Calculated properties

HSE06 hybrid DFT predicts that substitutional indium on the gallium site neighboring substitutional lithium on the gallium site in hexagonal GaN (charge -1, spin 1/2, about Cs symmetry, nucleus: Ga with 4 N at 1.93 to 1.97 Å, 1.94 Å from the atom with the most spin) (remark: the isotropic part lacks core polarization) has a principal ⁶⁹Ga hyperfine value (smallest in size) of -90.8 MHz, a principal ⁶⁹Ga hyperfine value (middle in size) of -91.6 MHz and a principal ⁶⁹Ga hyperfine value (largest in size) of -92.4 MHz.

HSE06 hybrid DFT predicts that substitutional nitrogen on the oxygen site neighboring substitutional sulfur on the oxygen site in beta-Ga2O3 (charge 0, spin 1/2, on the O site with 3 Ga at a mean 1.91 Å and the O site with 3 Ga at a mean 1.87 Å, about C1 symmetry, nucleus: Ga with 3 O at 1.84 to 1.87 Å and 1 N at 1.89 Å, 1.89 Å from the atom with the most spin) (remark: this charge is never the stable one; the isotropic part lacks core polarization) has a principal ⁶⁹Ga hyperfine value (smallest in size) of -113 MHz, a principal ⁶⁹Ga hyperfine value (middle in size) of -121 MHz and a principal ⁶⁹Ga hyperfine value (largest in size) of -124 MHz.